DFT results

Hf2Zr2CN (space group Cmmm) by DFT-PBEsol => density of states within about 0.4 eV of the Fermi level 0.547 states/eV per atom
hexagonal iridium boride (Ir$_2$B$_3$) (space group P6$_3$/mmc) by DFT-HSE06 => density of states within about 0.4 eV of the Fermi level 0.191 states/eV per atom
tetragonal intermetallic PtNi$_5$Ga$_2$ (space group I4/mmm), aluminum at the gallium position, 1 in 8 by DFT-r2SCAN => density of states within about 0.4 eV of the Fermi level 0.619 states/eV per atom, spin polarisation near the Fermi level -52.45 %, net spin moment of the cell 7.877 μB, largest spin moment on one atom 0.468 μB
tetragonal intermetallic Ca$_6$MgGa (space group I4/mmm), neutral calcium interstitial, 32-atom cell by DFT-PBEsol (remark: doubtful: a label or description may not fit the structure that was computed) => density of states within about 0.4 eV of the Fermi level 0.969 states/eV per atom
Y3ZnAl2 (space group P4/mmm), Ni substituting for Al, 1 in 8 by DFT-HSE06 => density of states within about 0.4 eV of the Fermi level 0.462 states/eV per atom
A15 Mo$_3$Sn, aluminum at the tin position, 1 in 8 by DFT-HSE06 => density of states within about 0.4 eV of the Fermi level 0.445 states/eV per atom
orthorhombic intermetallic Y$_2$Pt (space group Pnma), aluminum at the platinum position, 1 in 8 by DFT-PBEsol => density of states within about 0.4 eV of the Fermi level 0.933 states/eV per atom
tetragonal intermetallic RuNi$_8$ (space group I4/mmm) by DFT-HSE06 => density of states within about 0.4 eV of the Fermi level 0.328 states/eV per atom, spin polarisation near the Fermi level -31.16 %, largest spin moment on one atom 1.958 μB